{"formula": "Ba2CoN2", "case": "thin film exposing the (001) face, film thickness ~13 Å, plane indexed on the ordered lattice, P replacing the outermost N atoms", "xc": "GGA-PBEsol", "mean distance to the nearest neighbour [Å]": 2.245, "height between the outermost atoms [Å]": 11.49, "distance from a replaced site to the nearest atom of the rest of the film [Å]": 2.118}
{"formula": "YMoN3", "sg": "C2/c", "case": "(001) surface, 11.5 Å film", "xc": "r²SCAN", "mean distance to the nearest neighbour [Å]": 1.907, "distance between the film's outermost nuclei [Å]": 10.72, "shortest distance between two atoms [Å]": 1.729}
{"formula": "Ta3Al", "sg": "Cmcm", "case": "(001) surface, 9.3 Å film", "xc": "r²SCAN", "mean distance to the nearest neighbour [Å]": 2.763, "distance between the film's outermost nuclei [Å]": 7.636, "shortest distance between two atoms [Å]": 2.746}
{"formula": "Nb6NiCu", "sg": "I4/mmm", "case": "(100) surface, 11.6 Å film", "xc": "r²SCAN", "mean distance to the nearest neighbour [Å]": 2.685, "distance between the film's outermost nuclei [Å]": 9.368, "shortest distance between two atoms [Å]": 2.522}
{"formula": "RbIF", "case": "(101) film, about 8 Å thick (on the ordered crystal's own axes), with Na for the outermost Rb", "xc": "GGA-PBEsol", "mean distance to the nearest neighbour [Å]": 2.409, "height between the outermost atoms [Å]": 4.870, "distance from a replaced site to the nearest atom of the rest of the film [Å]": 2.169}
{"formula": "Sc2InN3", "sg": "C2/c", "case": "(010)-oriented surface, 4.8 Å thick", "xc": "r²SCAN", "mean distance to the nearest neighbour [Å]": 2.184, "distance between the film's outermost nuclei [Å]": 3.243, "shortest distance between two atoms [Å]": 2.146}
{"formula": "Ba3LaAg4", "sg": "P4/mmm", "case": "(110)-oriented surface, 13.9 Å thick", "xc": "r²SCAN", "mean distance to the nearest neighbour [Å]": 3.300, "distance between the film's outermost nuclei [Å]": 11.87, "shortest distance between two atoms [Å]": 3.061}
{"formula": "Hf3Si2", "sg": "P4/mbm", "case": "(101)-oriented surface, 9.6 Å thick", "xc": "r²SCAN", "mean distance to the nearest neighbour [Å]": 2.602, "distance between the film's outermost nuclei [Å]": 8.799, "shortest distance between two atoms [Å]": 2.415}
{"formula": "TiMoN", "sg": "P4/nmm", "case": "(100)-oriented surface, 7.6 Å thick", "xc": "r²SCAN", "mean distance to the nearest neighbour [Å]": 2.032, "distance between the film's outermost nuclei [Å]": 6.069, "shortest distance between two atoms [Å]": 1.922}
{"formula": "PtPdSi2", "sg": "P21/m", "case": "(010)-oriented surface, 7.1 Å thick", "xc": "r²SCAN", "mean distance to the nearest neighbour [Å]": 2.379, "distance between the film's outermost nuclei [Å]": 5.297, "shortest distance between two atoms [Å]": 2.336}
{"formula": "AgCd2AlO4", "sg": "I-42m", "case": "(100)-oriented surface, 12.6 Å thick", "xc": "HSE06", "mean distance to the nearest neighbour [Å]": 1.921, "distance between the film's outermost nuclei [Å]": 12.04, "shortest distance between two atoms [Å]": 1.728}
{"formula": "ZrPtSSe3", "sg": "Pm", "case": "two-dimensional (2D) nanosheet, 1 ML", "xc": "HSE06+D3", "mean distance to the nearest neighbour [Å]": 2.488, "height between the outermost atoms [Å]": 3.236, "lattice constant a [Å]": 3.679, "lattice constant b [Å]": 6.098}
{"formula": "SrPt2In2", "sg": "C2/m", "case": "(110)-oriented surface, 12.1 Å thick", "xc": "r²SCAN", "mean distance to the nearest neighbour [Å]": 2.777, "distance between the film's outermost nuclei [Å]": 11.08, "shortest distance between two atoms [Å]": 2.690}
{"formula": "Ta11W", "sg": "Cmmm", "case": "(010)-oriented surface, 13.9 Å thick", "xc": "r²SCAN", "mean distance to the nearest neighbour [Å]": 2.782, "distance between the film's outermost nuclei [Å]": 11.54, "shortest distance between two atoms [Å]": 2.728}
{"formula": "Cs2Tl3Cl5", "sg": "C2/m", "case": "(100)-oriented surface, 13.3 Å thick", "xc": "HSE06", "mean distance to the nearest neighbour [Å]": 3.120, "distance between the film's outermost nuclei [Å]": 12.04, "shortest distance between two atoms [Å]": 2.929}
{"formula": "BiSF", "sg": "Pnma", "case": "two-dimensional (2D) nanosheet, 3-layer-thick film", "xc": "rVV10", "mean distance to the nearest neighbour [Å]": 2.523, "height between the outermost atoms [Å]": 11.91, "mean spacing of the layers [Å]": 4.387}
{"formula": "ScNiAl2", "sg": "Cmcm", "case": "(001)-oriented surface, 10.0 Å thick", "xc": "r²SCAN", "mean distance to the nearest neighbour [Å]": 2.462, "distance between the film's outermost nuclei [Å]": 9.127, "shortest distance between two atoms [Å]": 2.382}
{"formula": "Hf2Si", "sg": "I4/mcm", "case": "(100)-oriented surface, 13.0 Å thick", "xc": "r²SCAN", "mean distance to the nearest neighbour [Å]": 2.698, "distance between the film's outermost nuclei [Å]": 11.61, "shortest distance between two atoms [Å]": 2.584}
{"formula": "ScPd", "case": "(110) film, about 9 Å thick, with Zr for the outermost Sc", "xc": "GGA-PBEsol", "mean distance to the nearest neighbour [Å]": 2.659, "height between the outermost atoms [Å]": 8.126, "distance from a replaced site to the nearest atom of the rest of the film [Å]": 2.613}
{"formula": "Ir3Se2Te4", "sg": "C2/m", "case": "(110) surface, 15.4 Å film", "xc": "r²SCAN", "mean distance to the nearest neighbour [Å]": 2.529, "distance between the film's outermost nuclei [Å]": 15.09, "shortest distance between two atoms [Å]": 2.329}
{"formula": "WVO4", "sg": "Pmn21", "case": "(010) surface, 9.4 Å film", "xc": "r²SCAN", "mean distance to the nearest neighbour [Å]": 1.885, "distance between the film's outermost nuclei [Å]": 9.238}
{"formula": "Sn2HgS3", "sg": "I4/mmm", "case": "(100)-oriented surface, 3.9 Å thick", "xc": "r²SCAN", "mean distance to the nearest neighbour [Å]": 2.446, "distance between the film's outermost nuclei [Å]": 4.347, "shortest distance between two atoms [Å]": 2.372}
{"formula": "full-Heusler HfNi2Sn", "sg": "Fm-3m", "case": "(110)-oriented surface, 6.6 Å thick", "xc": "r²SCAN", "mean distance to the nearest neighbour [Å]": 2.628, "distance between the film's outermost nuclei [Å]": 4.598, "shortest distance between two atoms [Å]": 2.575}
{"formula": "W2SeTe3", "sg": "Cm", "case": "two-dimensional (2D) nanosheet, 3-layer-thick film", "xc": "r2SCAN+rVV10", "mean distance to the nearest neighbour [Å]": 2.628, "height between the outermost atoms [Å]": 17.76, "mean spacing of the layers [Å]": 7.039}